Simulation summary

HSE06 (partly with r²SCAN force constants) + T-matrix and Boltzmann transport gives B on In's site in bixbyite In2O3 (Ia-3) (C2-symmetric In site, neutral, B relaxed off the site, like an interstitial beside a vacancy, 1e20 defects/cm³) (remark: the same calculation in r2SCAN missed its lab check) a lattice thermal conductivity at 300 K with defect scattering from the mass difference only of 12.2 W/(m K) and a lattice thermal conductivity at 300 K with defect scattering from force-constant changes only of 8.32 W/(m K).
HSE06 (partly with r²SCAN force constants) + T-matrix and Boltzmann transport gives Be on B's site in BN (F-43m) (charge -1, no free-carrier scattering, 1e20 defects/cm³) (remark: the same calculation in r2SCAN missed its lab check on dopants that give free carriers; the defect's scattering is probably a little low) a lattice thermal conductivity at 300 K with defect scattering from force-constant changes only of 758 W/(m K).
HSE06 (partly with r²SCAN force constants) + T-matrix and Boltzmann transport predicts that Pt substituting for C in 4H-SiC (polytype 4H, cubic (k) C site, charge state +2, N_def = 1E20 cm^-3, carrier scattering of phonons omitted) (remark: the same calculation in r2SCAN missed its lab check on dopants that give free carriers; the defect's scattering is probably a little low; from a small supercell, whose images affect the defect strongly) has a κ_L (⊥ c, 300 K) of 124 W/(m K) and a phonon thermal conductivity parallel to the c-axis at T = 300 K of 111 W/(m K).
r²SCAN + T-matrix and Boltzmann transport gives P substituting for B in cubic BAs (neutral charge state) (remark: this method missed its lab check; rough, as its electronic state depends on the k-points) a κ_lat(300 K) at a defect concentration of 1×10¹⁷ cm⁻³ of 1420 W/(m K), a lattice thermal conductivity (LTC) with 1 × 10^18 defects/cm^3 at T = 300 K of 1150 W/(m K), a κ_ph (T = 300 K, n_def = 1 × 10¹⁹ cm⁻³) of 454 W/(m K) and a phonon thermal conductivity at 300 K and a defect density of 1 × 10²⁰ cm⁻³ of 96.9 W/(m K).
HSE06 (partly with r²SCAN force constants) + T-matrix and Boltzmann transport gives Si substituting for Hf in monoclinic HfO₂ (P2₁/c, No. 14) (q = -2, defect density 1×10²⁰ cm⁻³, without phonon-carrier scattering, orientational average) (remark: the same calculation in r2SCAN missed its lab check on dopants that give free carriers; the defect's scattering is probably a little low; the host's anharmonic force constants fit less well than usual) a κ_ph at 300 K for a 20 nm phonon-boundary scattering length of 4.63 W/(m K), a κ_ph at 300 K for a 100 nm phonon-boundary scattering length of 6.90 W/(m K) and a κ_ph at 300 K for a 1000 nm phonon-boundary scattering length of 9.48 W/(m K).
HSE06 (partly with r²SCAN force constants) + T-matrix and Boltzmann transport gives Si substituting for O in α-Al₂O₃ (charge state +4, off-site Si (interstitial–vacancy-like), free-carrier scattering neglected, directionally averaged) (remark: the same calculation in r2SCAN missed its lab check on dopants that give free carriers; the defect's scattering is probably a little low) a κ_lat(300 K) at a defect concentration of 1×10¹⁷ cm⁻³ of 37.3 W/(m K), a lattice thermal conductivity (LTC) with 1 × 10^18 defects/cm^3 at T = 300 K of 37.0 W/(m K), a κ_ph (T = 300 K, n_def = 1 × 10¹⁹ cm⁻³) of 34.8 W/(m K), a phonon thermal conductivity at 300 K and a defect density of 1 × 10²⁰ cm⁻³ of 24.0 W/(m K) and a 300 K lattice thermal conductivity at a defect density of 1E21 cm-3 of 11.1 W/(m K).
HSE06 (partly with r²SCAN force constants) + T-matrix and Boltzmann transport gives La substituting for Zn in zincite (ZnO) (q = +1, without phonon-carrier scattering, orientational average) (remark: the same calculation in r2SCAN missed its lab check on dopants that give free carriers; the defect's scattering is probably a little low) a κ_lat(300 K) at a defect concentration of 1×10¹⁷ cm⁻³ of 54.0 W/(m K), a lattice thermal conductivity (LTC) with 1 × 10^18 defects/cm^3 at T = 300 K of 52.7 W/(m K), a κ_ph (T = 300 K, n_def = 1 × 10¹⁹ cm⁻³) of 45.2 W/(m K), a phonon thermal conductivity at 300 K and a defect density of 1 × 10²⁰ cm⁻³ of 28.6 W/(m K) and a 300 K lattice thermal conductivity at a defect density of 1E21 cm-3 of 10.9 W/(m K).
HSE06 (partly with r²SCAN force constants) + T-matrix and Boltzmann transport predicts that N substituting for O in corundum-type Ga₂O₃ (q = -1, defect density 1×10²⁰ cm⁻³, without phonon-carrier scattering, orientational average) (remark: the same calculation in r2SCAN missed its lab check on dopants that give free carriers; the defect's scattering is probably a little low) has a lattice thermal conductivity at 300 K with defect scattering from force-constant changes only of 14.4 W/(m K).
HSE06 (partly with r²SCAN force constants) + T-matrix and Boltzmann transport gives Al substituting for Ga in zinc blende GaAs (defect conc. 1E20/cm³, charge 0) (remark: the same calculation in r2SCAN missed its lab check) a lattice thermal conductivity at 300 K with defect scattering from the mass difference only of 40.5 W/(m K) and a lattice thermal conductivity at 300 K with defect scattering from force-constant changes only of 45.8 W/(m K).
r²SCAN + T-matrix and Boltzmann transport gives Sb on Ga's site in wurtzite GaN (P63mc) (charge +2, no free-carrier scattering, 1e20 defects/cm³, averaged over directions) (remark: this method missed its lab check on dopants that give free carriers) a lattice thermal conductivity at 300 K with defect scattering from the mass difference only of 163 W/(m K).
HSE06 (partly with r²SCAN force constants) + T-matrix and Boltzmann transport predicts that Ti substituting for Al in w-AlN (q = +1, defect density 1×10²⁰ cm⁻³, without phonon-carrier scattering, orientational average) (remark: the same calculation in r2SCAN missed its lab check on dopants that give free carriers; the defect's scattering is probably a little low) has a κ_ph at 300 K for a 20 nm phonon-boundary scattering length of 32.2 W/(m K), a κ_ph at 300 K for a 100 nm phonon-boundary scattering length of 75.6 W/(m K) and a κ_ph at 300 K for a 1000 nm phonon-boundary scattering length of 144 W/(m K).
r²SCAN + T-matrix and Boltzmann transport predicts that interstitial Zn in zinc-blende GaP (F-43m) (charge +2, no free-carrier scattering, 1e20 defects/cm³) (remark: this method missed its lab check on dopants that give free carriers; the defect's scattering is probably a little low) has a LTC at 300 K with the defect modelled as massless and altering only the interatomic force constants of 58.6 W/(m K).
HSE06 (partly with r²SCAN force constants) + T-matrix and Boltzmann transport gives Sn substituting for Ga in ZnInGaO₄ (R3m, No. 160) (modeled as ordered, 1 x 10^20 defects per cm^3 of charge +1, ignoring phonon scattering by free carriers, mean over all directions) (remark: the same calculation in r2SCAN missed its lab check on dopants that give free carriers; the defect's scattering is probably a little low; the real, disordered material conducts heat much less well) a lattice thermal conductivity at 300 K with defect scattering from force-constant changes only of 24.7 W/(m K).
PBEsol (partly with r²SCAN force constants) + T-matrix and Boltzmann transport predicts that Ti substituting for In in zinc blende InP (net charge +1 per defect, number density 1 x 10^20/cm^3, scattering by free charge carriers excluded) (remark: the same calculation in r2SCAN missed its lab check on dopants that give free carriers; the defect's scattering is probably a little low) has a κ_ph at 300 K for a 20 nm phonon-boundary scattering length of 3.40 W/(m K), a κ_ph at 300 K for a 100 nm phonon-boundary scattering length of 6.99 W/(m K) and a κ_ph at 300 K for a 1000 nm phonon-boundary scattering length of 13.2 W/(m K).
r²SCAN + T-matrix and Boltzmann transport predicts that Be on C's site in C (Fd-3m) (charge -2, no free-carrier scattering, 1e20 defects/cm³) (remark: this method missed its lab check on dopants that give free carriers) has a lattice thermal conductivity at 300 K with defect scattering from the mass difference only of 2170 W/(m K) and a lattice thermal conductivity at 300 K with defect scattering from force-constant changes only of 1270 W/(m K).
PBEsol (partly with r²SCAN force constants) + T-matrix and Boltzmann transport predicts that As substituting for O in bromellite (BeO) (q = -1, without phonon-carrier scattering, orientational average) (remark: the same calculation in r2SCAN missed its lab check on dopants that give free carriers; the defect's scattering is probably a little low; the change in the bonds probably reaches beyond the atoms calculated) has a κ_lat(300 K) at a defect concentration of 1×10¹⁷ cm⁻³ of 370 W/(m K), a lattice thermal conductivity (LTC) with 1 × 10^18 defects/cm^3 at T = 300 K of 361 W/(m K), a κ_ph (T = 300 K, n_def = 1 × 10¹⁹ cm⁻³) of 301 W/(m K), a phonon thermal conductivity at 300 K and a defect density of 1 × 10²⁰ cm⁻³ of 140 W/(m K) and a 300 K lattice thermal conductivity at a defect density of 1E21 cm-3 of 39.1 W/(m K).
HSE06 (partly with r²SCAN force constants) + T-matrix and Boltzmann transport predicts that Ta substituting for B in zinc blende BP (charge state +2, off-center Ta, free-carrier scattering neglected, defect concentration 1×10²⁰ cm⁻³) (remark: the same calculation in r2SCAN missed its lab check on dopants that give free carriers; from a small supercell, whose images affect the defect strongly) has a lattice thermal conductivity at 300 K with defect scattering from the mass difference only of 133 W/(m K) and a lattice thermal conductivity at 300 K with defect scattering from force-constant changes only of 212 W/(m K).
PBEsol (partly with r²SCAN force constants) + T-matrix and Boltzmann transport gives Mn on Si's site in β-Si3N4 (P63/m) (charge -2, 5 unpaired electrons, no free-carrier scattering, 1e20 defects/cm³, averaged over directions) (remark: the same calculation in r2SCAN missed its lab check on dopants that give free carriers; leaves out scattering by the defect's spin or reorientation; may not be converged in the phonon mesh; this method makes the pure crystal's conductivity far too high) a lattice thermal conductivity at 300 K with defect scattering from the mass difference only of 126 W/(m K).
HSE06 (partly with r²SCAN force constants) + T-matrix and Boltzmann transport predicts that interstitial F in diamond cubic Si (net charge -1 per defect, number density 1 x 10^20/cm^3, scattering by free charge carriers excluded) (remark: the same calculation in r2SCAN missed its lab check on dopants that give free carriers) has a κ_ph at 300 K for a 20 nm phonon-boundary scattering length of 14.5 W/(m K), a κ_ph at 300 K for a 100 nm phonon-boundary scattering length of 29.4 W/(m K) and a κ_ph at 300 K for a 1000 nm phonon-boundary scattering length of 52.2 W/(m K).
HSE06 (partly with r²SCAN force constants) + T-matrix and Boltzmann transport predicts that Fe on Al's site in zinc-blende AlAs (F-43m) (charge -1, 4 unpaired electrons, no free-carrier scattering) (remark: the same calculation in r2SCAN missed its lab check on dopants that give free carriers; the defect's scattering is probably a little low; leaves out scattering by the defect's spin or reorientation) has a κ_lat(300 K) at a defect concentration of 1×10¹⁷ cm⁻³ of 99.9 W/(m K), a lattice thermal conductivity (LTC) with 1 × 10^18 defects/cm^3 at T = 300 K of 97.8 W/(m K), a κ_ph (T = 300 K, n_def = 1 × 10¹⁹ cm⁻³) of 83.7 W/(m K), a phonon thermal conductivity at 300 K and a defect density of 1 × 10²⁰ cm⁻³ of 47.0 W/(m K) and a 300 K lattice thermal conductivity at a defect density of 1E21 cm-3 of 18.6 W/(m K).
PBEsol (partly with r²SCAN force constants) + T-matrix and Boltzmann transport predicts that Ca substituting for In in cubic InAs (F4̄3m, No. 216) (net charge -1 per defect, number density 1 x 10^20/cm^3, scattering by free charge carriers excluded) (remark: the same calculation in r2SCAN missed its lab check on dopants that give free carriers; the host's gap nearly or wholly closes in this functional) has a lattice thermal conductivity at 300 K with defect scattering from the mass difference only of 17.4 W/(m K).
r²SCAN + T-matrix and Boltzmann transport predicts that Ca substituting for Si in zinc blende GeSi (ordered configuration, neutral defect, Ca displaced from the lattice site on relaxation) (remark: this method missed its lab check; rough, as its electronic state depends on the k-points; the real, disordered material conducts heat much less well; rough, as an atom is too loosely held to be harmonic; sensitive to a small gap between the defect's levels) has a κ_lat(300 K) at a defect concentration of 1×10¹⁷ cm⁻³ of 126 W/(m K), a lattice thermal conductivity (LTC) with 1 × 10^18 defects/cm^3 at T = 300 K of 114 W/(m K), a κ_ph (T = 300 K, n_def = 1 × 10¹⁹ cm⁻³) of 72.5 W/(m K) and a phonon thermal conductivity at 300 K and a defect density of 1 × 10²⁰ cm⁻³ of 28.1 W/(m K).
r²SCAN + T-matrix and Boltzmann transport predicts that O substituting for P in zinc blende AlP (F4̄3m, No. 216) (charge state -1, off-center O, free-carrier scattering neglected, defect concentration 1×10²⁰ cm⁻³) (remark: this method missed its lab check on dopants that give free carriers; the defect's scattering is probably a little low) has a lattice thermal conductivity at 300 K with defect scattering from force-constant changes only of 46.9 W/(m K).
r²SCAN + T-matrix and Boltzmann transport gives Li on Ge's site in diamond-cubic Ge (Fd-3m) (charge -3, Li relaxed off the site, like an interstitial beside a vacancy, no free-carrier scattering, 1e20 defects/cm³) (remark: this method missed its lab check on dopants that give free carriers; rough, as its electronic state depends on the k-points; rough, as an atom is too loosely held to be harmonic; sensitive to a small gap between the defect's levels) a lattice thermal conductivity at 300 K with defect scattering from the mass difference only of 51.1 W/(m K) and a lattice thermal conductivity at 300 K with defect scattering from force-constant changes only of 21.8 W/(m K).
PBEsol (partly with r²SCAN force constants) + T-matrix and Boltzmann transport predicts that N substituting for O in rutile SnO₂ (P4₂/mnm, No. 136) (q = -1, defect density 1×10²⁰ cm⁻³, without phonon-carrier scattering, orientational average) (remark: the same calculation in r2SCAN missed its lab check on dopants that give free carriers; the defect's scattering is probably a little low) has a lattice thermal conductivity at 300 K with defect scattering from force-constant changes only of 36.0 W/(m K).